Crystal  Theory  Shortest bond from adsorbate C to surface Rh [Å]  C-H bond length within the adsorbate [Å]  Longest C-C bond length within the adsorbate [Å]
CHCHCCHCH adsorbed on Rh(100)  rev-vdW-DF2  2.02  1.10  1.44